crystal & case & theory & remark & result \\
\hline
Mo((CH3)3CN)2Cl2 adsorbed on Mo(110) precovered with 14.3 Al per nm² & 1.75 nm² cell & rev-vdW-DF2 & an adsorbed state may be short-lived; it may split as it lands & max. Mo-Cl bond length (adsorbate) 2.70 Å \\
MoOCl$_4$ on the Si-terminated (110) surface of Mo$_3$Si precovered with 14.8 H/nm² & in-plane cell area 1.35 nm² & rev-vdW-DF2 & the layer rearranges into a higher form than its reference, and a lower one may exist; it may split as it lands & max. Mo-Cl bond length (adsorbate) 2.62 Å; length of the Mo–O bond in the adsorbed state 2.16 Å \\